Calculations on Sc3CuS3TeSe (space group P-6) with MS2 (remark: doubtful: it includes the strain energy of another functional's geometry) yield an E_f of -1.16 eV atom⁻¹.

With r²SCAN+rVV10, we obtain for Sn7C (space group P-43m) a mean atomic volume of 29.3 Å³ per atom.

Calculations on Co2PBr (space group P-6m2) with MACE-MPA-0 (machine-learned potential) (remark: without LO-TO splitting) yield a maximum zone-center phonon frequency (no LO-TO splitting) of 271 cm-1.

With GGA-PBEsol, we obtain for InGaNAs (space group P3m1) a near-Fermi-level density of states (DOS, window half-width ≈ 0.2 eV) of 0.327 states/eV per atom and an average electron speed at the Fermi level of 4.273 10⁵ m/s.

With r²SCAN, we obtain for a neutral native boron interstitial in Na3BN2 (space group P21/c) (periodic cell with 24 atoms) a max. displacement of host atoms of 1.182 angstrom.

Calculations on the (10-10) surface of NiAs-type BiNi (space group P63/mmc) (7.1 Å film) with PW91 yield a near-Fermi-level density of states (DOS, window half-width ≈ 0.2 eV) of 0.925 states/eV per atom.

With HSEsol, we obtain for the (010) surface of GeSiN2O (space group Cm) (7.5 Å film) a calculated VBM–CBM gap of 3.06 eV.

Calculations on NbWSe4 (space group P-3m1) with GFN1-xTB (tight binding) yield a near-Fermi-level density of states (DOS, window half-width ≈ 0.4 eV) of 0.545 states/eV per atom.